Computed values

Calculations on W4Ti3 in Fmm2 with HSE06 (remark: doubtful: it includes the strain energy of another functional's geometry) yield a formation enthalpy of 0.05 eV/atom.

With r²SCAN+SOC, we obtain for AuPdSc2 in P4/mmm a formation enthalpy of -0.92 eV/atom.

With mBEEF, we obtain for CdMgCs2SbAs in I212121 a formation enthalpy of -0.59 eV/atom.

With r2SCAN, we obtain for NbTa3Hf3C7 in I4mm a formation enthalpy of -0.93 eV/atom.

Calculations on RhCoSb4 in Pc with optPBE-vdW (remark: doubtful: it includes the strain energy of another functional's geometry) yield a formation enthalpy of -0.25 eV/atom.

Calculations on a nanosheet of MoWSSe3 in P2/m (1L) with MS1 (remark: doubtful: it includes the strain energy of another functional's geometry) yield a formation enthalpy of -0.62 eV/atom.

Calculations on TiZr2N in P63/mmc with PET-OMat-S (machine-learned potential) yield a formation enthalpy of -0.86 eV/atom.

With HSE06, we obtain for Zn3Au2Y2 in C2/m a formation enthalpy of -0.62 eV/atom.

With r2SCAN, we obtain for In4AuIrSr2 in Amm2 a formation enthalpy of -0.58 eV/atom.

Calculations on Hg3Pb3SeTeS4 in Cm with MS0 (remark: doubtful: it includes the strain energy of another functional's geometry) yield a formation enthalpy of -0.21 eV/atom.

Calculations on As4Se3SBr4 in Cm with LDA yield a formation enthalpy of -0.48 eV/atom.

Calculations on AgY2Se in Cmcm with PET-OMAD-S (machine-learned potential) yield a formation enthalpy of -1.09 eV/atom.

With RPA@r²SCAN, we obtain for NiCo3B4 in Pm a formation enthalpy of -0.23 eV/atom.

With AM05, we obtain for MoMg3N4 in C2/m (remark: doubtful: it includes the strain energy of another functional's geometry) a formation enthalpy of -0.91 eV/atom.

With r2SCAN, we obtain for In3Pd2RuMg3 in P-62m a formation enthalpy of -0.38 eV/atom.

With HSE06, we obtain for Ni4TiSi3 in Cmm2 (remark: doubtful: it includes the strain energy of another functional's geometry) a formation enthalpy of -0.43 eV/atom.

Calculations on Cs4H2FBr in Pmmm with MS2 (remark: doubtful: it includes the strain energy of another functional's geometry) yield a formation enthalpy of -1.24 eV/atom.

Calculations on In4NPAs2 in Pmm2 with WC (remark: doubtful: it includes the strain energy of another functional's geometry) yield a formation enthalpy of -0.05 eV/atom.

With PBEsol, we obtain for YTeO in Cmce a formation enthalpy of -2.34 eV/atom.

With r2SCAN, we obtain for Al2CoFe4 in R-3m (remark: doubtful: it includes the strain energy of another functional's geometry) a formation enthalpy of -0.17 eV/atom.

With PET-OMat-S (machine-learned potential), we obtain for Sn4CuCo in P4/mmm a formation enthalpy of -0.02 eV/atom.

With BLYP, we obtain for In6BiSb2Se3 in C2/m (remark: doubtful: it includes the strain energy of another functional's geometry) a formation enthalpy of -0.14 eV/atom.

With MACE-MPA-0 (machine-learned potential), we obtain for TiAl2SrO6 in C2/c a formation enthalpy of -3.18 eV/atom.

Calculations on Ga2AuSc3 in P4/mmm with HSE06 (remark: doubtful: it includes the strain energy of another functional's geometry) yield a formation enthalpy of -0.70 eV/atom.